First-principles data

We ran DFT-r2SCAN on the Sn-vacancy pair (Sn_Ga–V_O) in InGaZnO4 (P2/m) (cation-ordered structure, O site coordinated by 2 Ga + 2 Zn (mean distance 1.99 Å), total magnetic moment 1 μB for q = +2 and 0 μB for q = +1) (remark: one charge is never the lowest (negative U); the pair isn't bound at some charges; this method missed its lab check) and found that its transition level above valence band (+2/+1) is 0.13 eV and its transition level below conduction band (+2/+1) is 1.66 eV.